DFT results

Task: estimate the rev-vdW-DF2 result for LaCdGeI [R-3m].
Answer: average volume per atom 31.4 Å3/atom

Q: What does rVV10 give for GeH₃BCl₅NSi [P2₁/m] (external pressure of 1 GPa)?
A: The effective mass of electrons is 2.04 m_0.

Q: What does hybrid DFT (HSE06) give for MnAu₃Cd [P2₁/m]?
A: The formation energy is -0.27 eV per atom.

Task: estimate the PET-OMat-S (machine-learned potential) result for Pb₄GeSe₃Te₂ [R-3m].
Answer: formation energy -0.41 eV per atom

Task: estimate the vdW-DF-C09 result for IrPt2Si4 [C2/m].
Answer: density of states within about 0.2 eV of the Fermi energy 0.242 states/eV per atom

Q: What does r²SCAN-L give for GaAl₄N₂As₃ [I-4m2] (external pressure of 3 GPa)?
A: The average volume per atom is 16.4 Å3/atom.

Task: estimate the HISS result for Ti₂Mo₈AlNi [P-1] (external pressure of 6 GPa).
Answer: theoretical VBM–CBM gap 0.00 eV

Q: What does DFT-PBEsol give for RuInS₄ [P2₁/c]?
A: The density of states within about 0.4 eV of the Fermi energy is 0.560 states/eV per atom.

Q: What does hybrid DFT (HSE06) give for Sc₂S₂Te [Immm] ((001) biaxial strain, ε = +3%)?
A: The theoretical smallest direct gap is 2.129 eV, the strain-induced change in total energy is 17.73 meV/atom and the mean biaxial stress (tension positive) is 3.697 GPa.

Task: estimate the hybrid DFT (HSE06) result for Ag₄SnSiS₂Te₄ [Cm].
Answer: shortest Si–neighbor distance in the first coordination shell 2.185 Å and maximum first-shell Si–neighbour separation r_max 2.482 Å

Task: estimate the DFT (r2SCAN) result for Sn₃Ge₃Se₅Te [P4mm].
Answer: average volume per atom 26.2 Å3/atom

Task: estimate the DFT (r2SCAN) result for Sc₂Fe₂Ge₃ [Cmcm].
Answer: density of states within about 0.4 eV of the Fermi energy 0.554 states/eV per atom, spin polarization P close to the Fermi level -29.37 % and largest local spin magnetic moment μ_spin 2.655 μ_B

Task: estimate the HSE03 result for alpha-B [R-3m] (uniaxial ε_[11-20] = +1.6%, ε⊥ = 0).
Answer: theoretical VBM–CBM gap 1.98 eV
In the lab, unstrained B (β, R-3m) shows a band gap of 1.53 eV (direct).

Task: estimate the evGW0+BSE result for Rb₂NaNF₆ [Fm-3m] (in the unit cell of Cs₂NaNF₆).
Answer: ground-state direct-exciton binding energy 2.759 eV, first bright exciton energy EX 4.056 eV and n_BSE(589 nm) 1.677

Task: estimate the BEEF-vdW result for AgCuIn₂ [P-6m2].
Answer: density of states within about 0.2 eV of the Fermi energy 0.367 states/eV per atom

Task: estimate the optPBE-vdW result for Co₂PtPd₈ [C2/m] (in the unit cell of Co₂PtNi₈).
Answer: magnetic moment per atom 0.52 μB per atom

Task: estimate the DFT-PBEsol result for Sn₃Ge₄Si₃ [Imm2].
Answer: average volume per atom 25.2 Å3/atom

Q: What does DFT (r2SCAN) give for Fe₇Pt₂Ni₅ [P4/mmm] (remark: doubtful: it includes the strain energy of another functional's geometry)?
A: The formation energy is -0.13 eV per atom.

Task: estimate the HSEsol result for BaAgAlF₆ [P312] (remark: doubtful).
Answer: directional harmonic mean hole mass ⟨1/mh*⟩⁻¹ 8.069 m_0

Q: What does PET-OMAD-S+D3(BJ) (machine-learned potential) give for Ga2TeS [P63mc]?
A: The average volume per atom is 24.1 Å3/atom.

Q: What does PBEsol+D3 give for CuPTe3 [P42/mnm]?
A: The density of states within about 0.4 eV of the Fermi energy is 0.514 states/eV per atom.

Q: What does MACE-MPA-0 (machine-learned potential) give for MoCu3 [Pm-3n]?
A: The formation energy is 0.49 eV per atom.

Task: estimate the DFT (r2SCAN) result for InAl₂GaSb₃As [Pm] ((001) biaxial strain, ε = -1%).
Answer: strain-induced change in total energy 2.076 meV/atom and mean biaxial stress (tension positive) -1.149 GPa

Task: estimate the DFT-PBEsol result for Al6AsS4 [Cmcm].
Answer: theoretical VBM–CBM gap 0.00 eV